Simulation summary

At the LDA level, Mn3PtAs (manganese platinum arsenide) in P-4m2 shows a volume per atom of 16 Å³/atom.
At the HSE06 level, the Mg-Y-Sc compound MgY2Sc in P4/mmm shows a volume per atom of 29 Å³/atom.
According to PBEsol, the Ta-Mo compound Ta2Mo in Cmcm has a volume per atom of 17 Å³/atom.
At the mBEEF level, RbLiTe (rubidium lithium telluride) in P4/nmm shows a volume per atom of 32 Å³/atom.
According to HSE06, Cd3ZnS3Te in R3m has a volume per atom of 26 Å³/atom.
According to PBEsol, Zn5Se2Te3 in I-4m2 has a volume per atom of 26 Å³/atom.
At the Stillinger-Weber (force field) level, Cd2ZnTe3 (cadmium zinc telluride) in Imm2 shows a volume per atom of 32 Å³/atom.
At the PET-OMat-S (machine-learned potential) level, Y10PN in P2/m (under biaxial strain of +1% in the (001) plane) shows a volume per atom of 29 Å³/atom.
At the PET-MAD-S 1.6 (machine-learned potential) level, W5MoSi2 (tungsten molybdenum silicide) in P-4m2 shows a volume per atom of 15 Å³/atom.
According to r²SCAN+SOC, TaNb2C2 (tantalum niobium carbide) in P4/mbm has a volume per atom of 12 Å³/atom.
According to HSE06, ScNbRuFe in F-43m has a volume per atom of 15 Å³/atom.
At the r²SCAN level, Ba2CaTaSe6 (barium calcium tantalum selenide) in C2/m shows a volume per atom of 29 Å³/atom.